Simulation summary

- amorphous In-Ga-Zn oxide (In:Ga:Zn = 1:1:2), O atom (bonded to 1 Ga and 2 Zn; 3.03 Å from the defect) at an O vacancy holding one H (charge +1; as H on metal; the missing O was bonded to 1 In, 1 Ga and 2 Zn; nearest metals Ga at 1.8 Å, Zn at 2.2 Å, In at 2.5 Å, Zn at 2.9 Å and Ga at 3.2 Å): LAK on r²SCAN geometries (remark: such values missed their lab check; a learned potential made the glass) quadrupole coupling C_Q of ¹⁷O 3.94 MHz
- thermal ALD of TiN on N/Ti-terminated TiN(100) from Ti(CH3)2Cp2, then (CH3)3CNH2, doses: 10 Pa for 2 s then 100 Pa for 10 s, with 5 s purges: a mean-field microkinetic model on optB88-vdW//rev-vdW-DF2 (worse than guessing on published processes) (remark: this model missed its lab check; the model lacks some of a nitride's states, so a lack of growth may be false; the model has no sink for the precursor's carbon, so any that stays limits growth; self-limited growth, with solid C favoured) net N growth per cycle (300 °C) 0.16 atoms/nm², net Ti growth per cycle (300 °C) 0.16 atoms/nm²
- reaction RuCp2* → Ru(Cp)* + (Cp)* on Al-terminated RuAl(100) precovered with 14.9 Al per nm², 1.61 nm² cell: RPBE//rev-vdW-DF2 (remark: the layer is metastable; DFT didn't follow the whole path; the reactant is unbound in this method, so this means little) activation barrier from the adsorbed reactant 0.08 eV
- 4H-CSi, nitrogen replacing carbon adjacent to a carbon-on-silicon antisite defect, 4H polytype, charge 0, spin 1/2, on the hexagonal site of C and the quasi-cubic site of Si, about Cs symmetry, nucleus: N with 3 Si at 1.77 Å, part of the defect, 2.76 Å from the atom with the most spin: DFT-HSE06 isotropic ¹⁴N hyperfine coupling a 8.90 MHz, axial ¹⁴N hyperfine coupling b (A∥ = a + 2b) 1.07 MHz, quadrupole coupling eQVzz/h of ¹⁴N -2.45 MHz, field-gradient asymmetry η 0.11, net spin on the atom (in its Voronoi cell) 0.022 electrons, net s spin on the atom (in its PAW sphere) 0.003 electrons
- Si₂Ti (#70), interstitial phosphorus, another low site, P takes a site of Si and pushes that atom out, P next to 5 Ti and 8 Si, host Si displaced off the lattice sites, 0.04 Å from the nearest ideal Si site: DFT-r2SCAN shortest P-Ti distance 2.50 Å, shortest P-Si distance 2.52 Å
- amorphous In-Zn mixed oxide with a molar In-to-Zn ratio of 1:2, O atom (bonded to 1 In and 2 Zn at 1.88 to 2.07 Å), defect-free, quenched sample 6: r²SCAN with semicore states (remark: such values missed their lab check; a learned potential made the glass) quadrupole coupling C_Q of ¹⁷O 3.99 MHz
- substitutional F at the O site in amorphous InGaZnO₄ quenched at 3 K/ps, at an O site originally bonded to Zn at 1.99 Å, In at 2.03 Å, In at 2.05 Å: HSE06 (relaxed in HSE06) (remark: a learned potential made the glass; not checked against measurements; one site in one model) Fermi level, counted upwards from the conduction band minimum, at which the ion takes two electrons and parts into a neutral O vacancy and a distant ion (charge +1) 0.27 eV
- rearranged form of amorphous SiO2 with F, after adsorbing 4.1 HF per nm², removal of one surface atom as SiF4(g), 1.45 nm² cell: rev-vdW-DF2//r²SCAN+rVV10 (remark: not checked against measurements; a rebuilt layer, which a real surface needn't reach; an upper bound; one patch of a glass that a learned potential made) removal energy (at the easiest site found, with any ligands taken from the surface) 1.74 eV
- gas-phase acac-for-silyl exchange Co(acac)2 + SiHCl₃ → Co(SiCl₃)(acac) + Hacac, Hacac: acetylacetone (enol), acac: acetylacetonate: transition-state theory with Eckart tunneling on ωB97M-V//ωB97X-D3(BJ) (remark: not checked against measurements) log10 of the reaction probability per collision (100 °C, high-pressure limit) -24.2, log10 of the reaction probability per collision (200 °C, high-pressure limit) -20.3, log10 of the reaction probability per collision (300 °C, high-pressure limit) -17.7, log10 of the reaction probability per collision (400 °C, high-pressure limit) -15.8
- Gd-doped polar orthorhombic Hf₀.₅Zr₀.₅O₂ (Pca2₁) with Gd on 6.25% of cation sites and charge-compensating vacancies on 1.56% of O sites, (001) film at +2% biaxial strain, one quasi-random Hf15Zr15Gd2O63 cell, lowest unconstrained path found for polarization reversal in 32 formula units: HSE06 on r²SCAN+rVV10 geometries (remark: not checked against measurements; the path passes a structure below both polar states; may be too low; its saddle is one of uniform reversal) switching barrier 6.1 meV per formula unit
- hydroxylated m-HfO₂(1̄11) with 2.3 terminal and 2.3 bridging OH per nm², reaction OH* + NH3 → NH2* + H2O (surface group's replacement), 1.31 nm² cell: rev-vdW-DF2//r²SCAN+rVV10 (remark: not checked against measurements) adsorption energy before reaction (negative if bound) -1.35 eV, reaction energy (from the separated reactants to the separated products) 0.75 eV, reaction energy (from the separated reactants to the separated products, at the best site found) 0.52 eV, reaction energy (from the separated reactants to the adsorbed products, before desorption) -0.01 eV, desorption energy of the gaseous product 0.76 eV
- the reaction CH3OH* → CH2OH* + H* on Ir(111) precovered with 1.9 (MeCp) per nm², 1.61 nm² cell: rev-vdW-DF2 (remark: not checked against measurements) reaction energy (each species adsorbed separately) -0.12 eV
- reaction Co(acac)2* → Co(acac)* + acac* on Si-terminated CoSi2(111) precovered with 6.1 Co per nm², 1.49 nm² cell, acac: acetylacetonate: r²SCAN+rVV10//rev-vdW-DF2 (remark: the same calculation in rev-vdW-DF2 missed its lab check on clean surfaces' barriers; may include the slab's own magnetism; the barrier may be too high, as the path starts above the reactants' lowest state; may be bound too weakly, as this method favours another spin) activation barrier from the adsorbed reactant 0.56 eV
- amorphous phase of In-Ga-Zn-O with 5:1:3 cation stoichiometry, O atom (bonded to 2 In and 2 Zn; 2.95 Å from the defect) at interstitial H (charge -1; as H on metal; nearest metals In at 1.8 Å, In at 1.9 Å, Zn at 2.7 Å, Zn at 3.4 Å and In at 3.4 Å): DFT-r2SCAN (remark: such values missed their lab check; a learned potential made the glass; usually not the lowest form at this charge; includes a lasting rearrangement of the glass; the sign means little, as η is near 1) quadrupole coupling C_Q of ¹⁷O 1.82 MHz, field-gradient asymmetry η 0.97
- bare Si(100), with buckled dimers (p(2×2)), C atom (bonded to 3 C and N; C-C 1.52 to 1.53 Å, C-N 1.55 Å) of intact adsorbed SiH2(NHtBu)2, coverage 0.42 per nm²: PBEsol ΔSCF on r²SCAN+rVV10 geometries (remark: not checked against measurements; at best metastable, as a reacted form is lower) core-level C 1s binding-energy shift (relative to C bonded to N and 3 C in gaseous SiH2(NHtBu)2) 0.11 eV
- amorphous In-Ga-Zn oxide (In:Ga:Zn = 1:4:1), O atom (bonded to 1 In, 2 Ga and 1 Zn; 3.37 Å from the defect) at interstitial H (charge -1; as a hydroxyl; nearest metals Ga at 2.4 Å, In at 2.7 Å, Ga at 3.0 Å, Ga at 3.3 Å and Ga at 3.4 Å): HSE06 on r²SCAN geometries (remark: such values missed their lab check; a learned potential made the glass; metals trap two of the electrons, and in HSE06 such forms are almost never as stable as charge +1; includes a lasting rearrangement of the glass; the sign means little, as η is near 1) quadrupole coupling C_Q of ¹⁷O 2.17 MHz
- amorphous Ga2O3, O atom (bonded to 3 Ga; 3.59 Å from the defect) at an O vacancy holding one H (charge +1; as H on metal; the missing O was bonded to 3 Ga; nearest metals Ga at 1.7 Å, Ga at 2.1 Å, Ga at 2.3 Å, Ga at 3.3 Å and Ga at 3.3 Å): DFT-r2SCAN (remark: such values missed their lab check; a learned potential made the glass) quadrupole coupling C_Q of ¹⁷O 5.76 MHz, field-gradient asymmetry η 0.29
- a-HfO₂/a-InGaZnO₄ stack, In atom (bonded to 5 O at 2.03 to 2.15 Å; 2.8 Å from the defect's centre; 4.7 Å into the amorphous InGaZnO4 from the interface) at interstitial H (charge +1; 5.8 Å into the amorphous InGaZnO4 from the interface) in a stack: PBEsol ΔSCF on HSE06 geometries (remark: atoms' shifts narrowly missed their lab check; one small model of the interface) core-level In 3d binding-energy shift (relative to the mean line inside the amorphous InGaZnO4 without the defect) 0.52 eV, initial-state part of the In 3d shift (relative to the mean line inside the amorphous InGaZnO4 without the defect) 0.47 eV, final-state (screening) part of the In 3d shift (relative to the mean line inside the amorphous InGaZnO4 without the defect) 0.05 eV
- wurtzite GaN, interstitial beryllium adjacent to aluminum replacing gallium, charge +2, atom: N with 1 Be at 1.67 Å, 1 Al at 1.95 Å and 3 Ga at 2.05 to 2.12 Å, 1.7 Å from the defect: HSE06 ΔSCF on r²SCAN geometries (remark: such values missed their lab check) core-level N 1s binding-energy shift (relative to the perfect crystal) 1.40 eV
- HfZrO4 (Pc), Sc on Hf's site next to interstitial H, polar orthorhombic phase, Hf and Zr in alternate (001) planes, charge -1, spin 1/2, about C1 symmetry, nucleus: Sc with 7 O at 2.10 to 2.32 Å and 1 H at 2.36 Å, part of the defect, 3.77 Å from the atom with the most spin: DD-PBE0 on HSE06 geometries (remark: transition-metal guests' couplings missed their lab check; this charge is never the stable one) isotropic ⁴⁵Sc hyperfine coupling a -3.32 MHz, axial ⁴⁵Sc hyperfine coupling b (A∥ = a + 2b) -0.49 MHz
- near-interface V_Si in the Si(001)/SiO₂ system, interface model 2, 2.7 Å into the Si from interface 1: HISS (remark: one site in one model; shallow levels aren't counted; includes a wider rearrangement of the stack) stable charge with the Fermi level at the VBM of Si 1 e, stable charge with the Fermi level at the CBM of Si -1 e
- Ge(110), with one H on each top Ge atom, etch step (*Ge)(*GeH)GeCl2 → the surface without it + GeCl2(g) (GeCl2 leaving; once the site has reacted with 1 HCl), 1.36 nm² cell: rev-vdW-DF2//r²SCAN+rVV10 (remark: r2SCAN+rVV10 missed its lab check on barriers) activation barrier 0.70 eV, reverse barrier (from the adsorbed products) 0.72 eV
- free-standing (101) slab of polar orthorhombic (Pca21) ZrO₂ with 8 cation layers, polar axis c, at -1.5% biaxial strain, bare: r²SCAN on r²SCAN+rVV10 geometries (remark: not checked against measurements) energy of the equally strained crystal that it was cut from relative to the bulk monoclinic (P21/c) phase without strain 73.8 meV per cation
- amorphous Ga-Zn mixed oxide with a molar Ga-to-Zn ratio of 1:2, Zn atom (bonded to 4 O; 2.76 Å from the defect) at an O vacancy (charge +2; the missing O was bonded to 1 Ga and 3 Zn; nearest metals Zn at 2.5 Å, Zn at 2.7 Å, Zn at 2.8 Å, Zn at 2.9 Å and Ga at 3.0 Å): HSE06 on r²SCAN geometries (remark: such values missed their lab check; a learned potential made the glass; includes a lasting rearrangement of the glass) quadrupole coupling C_Q of ⁶⁷Zn 37.0 MHz